Calculated properties

Al3InAs4 (1.5 µm, 1e15 cm⁻³ doping) by DFT (PBEsol) -> formation energy relative to the binaries 8.6 meV per atom
Al2Ga2As3P (1.4 µm, 1e15 cm⁻³ doping) by DFT (PBEsol) -> formation energy relative to the binaries 16.0 meV per atom
10 µm of 3C-Al2GaInN4, doped to 1e16 cm⁻³ by DFT (PBEsol) -> formation energy relative to the binaries 63.4 meV per atom
−0.7%-strained AlGaIn2Sb4 by DFT (PBEsol) -> formation energy relative to the binaries 12.2 meV per atom
AlGaAsP (1.15 µm, 1e15 cm⁻³ doping) by DFT (PBEsol) -> formation energy relative to the binaries 24.0 meV per atom
Ga4AsP3 (0.8 µm, 1e15 cm⁻³ doping) by DFT (PBEsol) -> formation energy relative to the binaries 6.5 meV per atom
diamond-cubic carbon layer with a thickness of 6 µm and a doping concentration of 5×10¹⁶ cm⁻³ by DFT (PBEsol) -> formation energy relative to the binaries 0.0 meV per atom
+1.1%-strained Ga3InAs4 by DFT (PBEsol) -> formation energy relative to the binaries 17.3 meV per atom
+2%-strained GaInAs2 by DFT (PBEsol) -> formation energy relative to the binaries 20.0 meV per atom
In4As3P by DFT (PBEsol) -> formation energy relative to the binaries 4.3 meV per atom
1 um Al3InP4 (dopant conc. 3E+16 cm-3) by DFT (PBEsol) -> formation energy relative to the binaries 8.6 meV per atom
+0.5%-strained InAs by DFT (PBEsol) -> formation energy relative to the binaries 0.0 meV per atom
system of composition AlIn3AsSb3 by DFT (PBEsol) -> formation energy relative to the binaries 60.1 meV per atom
layer of sphalerite-structure SiC 10 micrometres thick containing 7 × 10¹⁵ dopants per cubic centimetre by DFT (PBEsol) -> formation energy relative to the binaries 0.0 meV per atom
+1%-strained Ga4As3Sb by DFT (PBEsol) -> formation energy relative to the binaries 25.4 meV per atom
0.5 µm of AlInAs2, doped to 5e16 cm⁻³ by DFT (PBEsol) -> formation energy relative to the binaries 10.8 meV per atom